First-principles data

[PBEsol+D3(BJ)] GeSiO4(010) surface in Cmmm, No. 65, thickness t = 12.3 Å (remark: doubtful: it includes the strain energy of another functional's geometry): surface energy σ = 1.59 J/m²